First-principles data

Si: silicon with 3 B and 1 Ga added, and 3 Si removed, in charge state −1, structure c4662f | PBEsol | net change in energy since the start 0.82 eV
CrB-type vanadium monoboride | r²SCAN | D_calc 5.72 g/cc | ΔE vs. competing phases -56 meV/atom | cohesive energy 6.35 eV/atom | density of states at the Fermi energy 0.28 per eV per atom [measured: density 5.44 g/cm³ (CrB type, pycnometry)]